First-principles data

Al on Hf's site in a stack of amorphous HfO2 between TiN(001) electrodes, 3.2 Å from the electrode's outer plane at interface 1, in the amorphous HfO2, at a site bonded to 1 N + 5 O, 8.6×10¹³ per cm² by LAK (remark: one site in one model; the defect moves or rebonds away from this site; includes a wider rearrangement of the stack; not checked against measurements) -> formation energy at the electrode's Fermi level (against fcc Al and hcp Hf) 0.65 eV
La₂Si₂O₇ glass, one He atom, at one cell's bottleneck, in a ring of 3 La, 2 Si and 5 O atoms, centred 1.85 Å from the nearest atom of the undisturbed glass, closest contact He to O 2.20 Å by r2SCAN+rVV10 (remark: a learned potential made the glass) -> length of the hop over the barrier 2.9 Å, largest net move of an atom of the glass in the hop over the barrier 0.3 Å, barrier of that single hop from its shallower side (at coarser settings) 0.05 eV, barrier of that single hop from its deeper side (at coarser settings) 0.56 eV